compound; space group; system; theory; remark; top zone-centre optical mode [cm^-1]
CdZnCl4; -; sheet, +1.2% biaxial strain in its plane; MACE-MPA-0 (machine-learned potential); without LO-TO splitting; 228
Mg2H2O3; -; isolated sheet, +1.5% in-plane biaxial strain; PBEsol; without LO-TO splitting; 3829
hexagonal WP; P-6m2, no. 187; -; SevenNet-0 (machine-learned potential); without LO-TO splitting; 241
tetragonal GaBSb2; P-4m2, no. 115; -; PBEsol; without LO-TO splitting; 513